Simulation summary

Q: What does HSE give for a (11-20)-oriented Ca2BiSb surface (space group R3m) (slab thickness = 4.9 Å) (remark: doubtful: it includes the strain energy of another functional's geometry)?
A: The surface energy σ is 0.62 J/m2.

Q: What does rev-vdW-DF2 give for the (10-10) surface of Mg3VRh4 (space group R-3m) (5.0 Å film)?
A: The electronic DOS in a window of about ±0.2 eV centered on the Fermi energy is 0.783 states/eV per atom.

Task: estimate the r²SCAN result for the (100) surface of In2STe2 (space group Imm2) (4.4 Å film).
Answer: surface energy σ 0.28 J/m2

Task: estimate the r2SCAN+rVV10 result for Mo2Ru3Ni (space group P3m1).
Answer: electronic DOS in a window of about ±0.2 eV centered on the Fermi energy 1.008 states/eV per atom

Task: estimate the GGA-PBEsol result for a Nb substitutional on Ti (NbTi) (site 3 of 4) in HfTi4C2N3 (space group R3m) (1 in every 16 substituted).
Answer: electronic DOS in a window of about ±0.4 eV centered on the Fermi energy 0.336 states/eV per atom

Task: estimate the r2SCAN+rVV10 result for a sheet of GeSiS3 (space group P21/c) (1 layer).
Answer: cleaving energy 0.27 J/m2

Task: estimate the GGA-PBEsol result for a (100)-oriented V4Fe4Ir5 surface (space group I4/m) (slab thickness = 14.1 Å) (remark: doubtful).
Answer: electron work function 4.48 eV

Q: What does vdW-DF2 give for the (101) surface of Sc3Pt2In (space group P4/mmm) (6.3 Å film) (remark: doubtful)?
A: The electronic DOS in a window of about ±0.2 eV centered on the Fermi energy is 0.985 states/eV per atom.

Q: What does GGA-PBEsol give for a (10-10)-oriented Y3NiGa3Sn2 surface (space group P-62m) (slab thickness = 18.7 Å)?
A: The surface energy σ is 0.94 J/m2.

Q: What does vdW-DF2 give for Ge substituting for Sn in Mo3SnS6Se2 (space group P3m1) (1 in 4) (remark: doubtful: it includes the strain energy of another functional's geometry)?
A: The substitution energy is -0.76 eV.

Task: estimate the vdW-DF3-opt1 result for a (100)-oriented BaRh2GeP surface (space group I4mm) (slab thickness = 8.0 Å).
Answer: electronic DOS in a window of about ±0.2 eV centered on the Fermi energy 0.491 states/eV per atom

Task: estimate the HSE result for the (101) surface of CaAu4Ag2 (space group I4/mmm) (12.8 Å film).
Answer: electronic DOS in a window of about ±0.2 eV centered on the Fermi energy 0.251 states/eV per atom